First-principles data

amorphous HfO2 with 6.7 F per nm², reaction Mo(CO)6 → Mo(CO)5* + CO, 1.19 nm² cell, gas at 10 Pa / transition-state theory on r²SCAN+rVV10 (remark: this method missed its lab check on sticking probabilities; includes a rearrangement of the surface; one patch of a glass that a learned potential made; the slab has a lower form) / log10(r_net / s⁻¹) per site at 150 °C, competing reactions neglected -6.5 / log10(r_net / s⁻¹) per site at 250 °C, competing reactions neglected -5.4 / log10(r_net / s⁻¹) per site at 350 °C, competing reactions neglected -4.7 / log10(r_net / s⁻¹) per site at 450 °C, competing reactions neglected -4.1
bare TiN(100), reaction TiI4 → TiI3* + I* at a full inhibitor layer of aniline (bound by aniline → C6H6N* + ½ H2; 4.5 per nm²), 1.78 nm² cell, gas at 10 Pa / transition-state theory on optB88-vdW//r²SCAN+rVV10 (remark: not checked against measurements; an unconfirmed saddle; the product can fall back, so it assumes a further step that takes 1 s; with estimated vibrations) / log10(r_net / s⁻¹) per site at 250 °C, competing reactions neglected -20.3 / log10(r_net / s⁻¹) per site at 400 °C, competing reactions neglected -18.8 / log10(r_net / s⁻¹) per site at 550 °C, competing reactions neglected -17.8
amorphous SiO2 with 4.1 OH/nm², reaction O-H* + MoCl5 → O-MoCl4* + HCl at a full inhibitor layer of benzoic acid (bound by PhCOOH + OH* → C7H5O2* + H2O; 3.4 per nm²), 1.45 nm² cell, gas at 10 Pa / transition-state theory on optB88-vdW//r²SCAN+rVV10 (remark: not checked against measurements; a higher saddle may lie on the way; one patch of a glass that a learned potential made; the slab has a lower form; with estimated vibrations) / log10(r_net / s⁻¹) per site at 250 °C, competing reactions neglected -20.9 / log10(r_net / s⁻¹) per site at 400 °C, competing reactions neglected -16.4 / log10(r_net / s⁻¹) per site at 550 °C, competing reactions neglected -13.5
clean (110) surface of tungsten, reaction [C4H9S]* + HfI4 → I* + [C4H9S]HfI3 at a full inhibitor layer of butanethiol (bound by BuSH → C4H9S* + ½ H2; 6.1 per nm²), 1.48 nm² cell, gas at 10 Pa / transition-state theory on optB88-vdW//r²SCAN+rVV10 (remark: not checked against measurements; an inhibitor lifts off the surface, over an unknown barrier; from a constrained structure, not a true saddle; the final products' energy is unknown; with estimated vibrations) / log10(r_net / s⁻¹) per site at 150 °C, competing reactions neglected -43.5 / log10(r_net / s⁻¹) per site at 250 °C, competing reactions neglected -35.6 / log10(r_net / s⁻¹) per site at 350 °C, competing reactions neglected -30.2